formula, case, method, remark, result
a-In-Ga-O (cation ratio In:Ga = 3:1), "O atom (neighbours Ga at 1.80 Å (which has 4 O), In at 2.16 Å (6 O), In at 2.18 Å (5 O); 2.98 Å from the defect) at an O vacancy (charge +2; the missing O was bonded to 2 In and 1 Ga; nearest metals In at 2.5 Å, In at 2.6 Å, Ga at 2.9 Å, Ga at 3.1 Å and In at 3.5 Å), 1 eV broadening, energy scale calibrated to ZnO's measured peak", r2SCAN with a full core hole, such values missed their lab check; a learned potential made the glass, "oxygen K-edge photoabsorption onset (defined by σ reaching 0.25 Mb) 531.44 eV; centre of gravity of the oxygen K-edge X-ray absorption spectrum over 528–548 eV 538.38 eV; E_peak (O K-edge XAS, peak 1 of 4) 533.4 eV; E_peak (O K-edge XAS, 2nd of 4 peaks) 536.2 eV; O K-edge absorption peak energy (3rd of 4 peaks) 537.9 eV; O K-edge XAS peak position (4th of 4 peaks) 540.3 eV"
amorphous InGaZnO4 of low density (4.75 g/cm³), "O atom (neighbours Ga at 1.83 Å (which has 4 O), Ga at 1.84 Å (4 O), Zn at 2.03 Å (4 O)), defect-free, quenched sample 2, 1 eV broadening, energy scale calibrated to ZnO's measured peak", LAK with a full core hole on r2SCAN geometries, such values missed their lab check; a learned potential made the glass, oxygen K-edge photoabsorption onset (defined by σ reaching 0.25 Mb) 532.65 eV; centre of gravity of the oxygen K-edge X-ray absorption spectrum over 528–548 eV 538.40 eV; photon energy hν of the single maximum in the O K-edge photoabsorption cross-section 534.9 eV